DFT results

an adatom of H on free-standing monolayer InSe was studied in DFT-HSE06, where its most stable charge with Fermi level in mid gap equals 1 e, its highest stable charge equals 1 e and its lowest stable charge equals -1 e.
gaseous WO2H (name: hydridodioxotungsten) was studied in ωB97M-V//ωB97X-D3(BJ) (remark: not checked against measurements), where its vertical ionization energy equals 9.58 eV and its adiabatic ionization energy equals 9.09 eV.
Within DFT (LDA), Be-substituted polar orthorhombic Hf$_{0.5}$Zr$_{0.5}$O$_{2}$ with Be on 6.25% of cation sites and 3.12% of the O sites vacant to compensate it (fully relaxed (zero stress), one Hf$_{15}$Zr$_{15}$Be$_{2}$O$_{62}$ SQS realization, single ferroelectric domain, Voigt axes 1 ∥ long lattice vector and 3 ∥ P counted from fluorite) (remark: not checked against measurements) is found to have a piezoelectric constant d33 of -0.8 pm/V, a piezoelectric constant d31 of 0.3 pm/V, a piezoelectric constant d32 of -2.1 pm/V, a piezoelectric constant d15 of 1.7 pm/V, a piezoelectric constant d24 of 12.2 pm/V and a piezoelectric constant d33,f of a clamped film (along c) of -1.48 pm/V.
InGaZnO4 (R3m) with Ce on 11.1% of the Ga sites (1.4×10²¹ cm⁻³) (crystal with Ga and Zn in separate layers, periodic array of neutral dopants, at the undoped r2SCAN lattice, no spin-orbit coupling) was studied in TASK on r²SCAN geometries (remark: not checked against measurements; dopant states pin the Fermi level, so the carrier count is an estimate), where its magnetic moment per dopant equals 0.93 μB, its magnetic moment on Ce equals 0.68 μB and its magnetic moment on Ce's neighbors equals -0.06 μB.
Within DFT-r2SCAN, an O atom (bonded to 4 In; 2.72 Å from the defect) at an O vacancy holding one H (charge +1; as H on metal; the missing O was bonded to 3 In; nearest metals In at 2.1 Å, In at 2.3 Å, In at 2.4 Å, In at 2.9 Å and Zn at 3.2 Å) in amorphous indium gallium zinc oxide with an atomic ratio of In:Ga:Zn = 10:1:1 (remark: not checked against measurements; a learned potential made the glass; without the cell's charged background, about 0.2 eV higher per unit of positive charge; with the core hole its sign may differ) is found to have an initial-state O 1s binding-energy shift (relative to its element's mean in the defect-free film) of 0.27 eV and an initial-state O 1s binding-energy shift (relative to the same atom without the defect) of 0.09 eV.
the isolated neutral Sr–Hg diatomic system (lowest electronic state found, unrestricted calculation) was studied in scalar-relativistic ωB97M-V (remark: unlike r2SCAN's), where its net number of unpaired spins (2.4 Å apart) equals 0.00.
An O atom (bonded to 4 In; 2.68 Å from the defect) at an O vacancy (charge 0; the missing O was bonded to 4 In; nearest metals In at 1.7 Å, In at 2.1 Å, In at 2.2 Å, In at 2.4 Å and Ga at 3.4 Å) in amorphous indium gallium zinc oxide with an atomic ratio of In:Ga:Zn = 3:1:2 was studied in LAK on r²SCAN geometries (remark: such values missed their lab check; a learned potential made the glass; includes a lasting rearrangement of the glass), where its quadrupole coupling C_Q of ¹⁷O equals -3.07 MHz.
Within LAK on r²SCAN geometries, an O atom (bonded to 1 In, 1 Ga and 1 Zn; 2.54 Å from the defect) at an O vacancy (charge 0; the missing O was bonded to 3 Ga; nearest metals Ga at 1.4 Å, Ga at 1.7 Å, Ga at 1.9 Å, Zn at 3.5 Å and Zn at 3.5 Å) in amorphous indium gallium zinc oxide with an atomic ratio of In:Ga:Zn = 1:3:2 (remark: such values missed their lab check; a learned potential made the glass) is found to have a quadrupole coupling C_Q of ¹⁷O of 5.05 MHz.
An interstitial F atom (F$_{\mathrm{i}}$) in rhombohedral Sb$_{2}$Te$_{3}$ in R$\bar{3}$m, No. 166 was studied in DD-RSH-CAM (remark: a lower state may be missing; this method missed its lab check), where its highest stable charge equals 0.00 e and its lowest stable charge equals -1 e.
Within RPBE, hexagonal GaN in P6$_{3}$mc, No. 186 (WZ structure, constant hydrostatic P = 8 GPa, tension ∥ [2$\bar{1}$$\bar{1}$0], other σ$_{ij}$ relaxed, σ and ε referenced to the hydrostatic state at P) is found to have a true tensile stress (at 1% tensile strain) of 2.75 GPa, a true tensile stress (at 2.5% tensile strain) of 6.67 GPa, a true tensile stress (at 5% tensile strain) of 12.7 GPa, a true tensile stress (at 7.5% tensile strain) of 18.0 GPa, a true tensile stress (at 10% tensile strain) of 22.6 GPa and a true tensile stress (at 12.5% tensile strain) of 26.5 GPa.
a 4-atom Al cluster on Cu(111) (lowest form found, unreacted with the surface) was studied in RPBE (remark: the same calculation in r2SCAN+rVV10 missed its lab check; a larger cell may hold a lower, longer shape), where its binding energy per atom against isolated adatoms (positive if bound) equals 0.34 eV, its energy to detach one atom as an isolated adatom equals 0.55 eV, its energy per atom relative to the bulk metal equals 0.18 eV, its binding energy per atom against free atoms (positive if bound) equals 2.97 eV and its energy to split into adsorbed clusters of 2 and 2 atoms equals 0.70 eV.
Within r²SCAN+rVV10, the band of the O-H stretch of hydrogen-bonded OH bonded to Ga (2 modes per cell) on hydroxylated β-Ga2O3(010), with 5.8 terminal OH and 5.8 bridging OH per nm² (1.4 nm² cell) is found to have a mean length of the stretching bonds of 0.975 Å and a hydrogen-bond length from H to O of 1.91 Å.